{"formula": "B2 FeSi", "case": "+1% biaxial strain in the (001) plane", "xc": "MVS", "remark": "doubtful", "mean Fermi velocity [10⁵ m/s]": 1.796}